## Ag5Cu3 in P4mm, no. 99, Fe_Cu center (site 1 of 3), 1 in 12
r2SCAN meta-GGA results
ΔE_sub: 0.8 eV

## Ba3SrTa2O9 in P-3m1, no. 164, S_O center (6-fold site), 1 in 27
DFT (PBEsol) results
ΔE_sub: 2.6 eV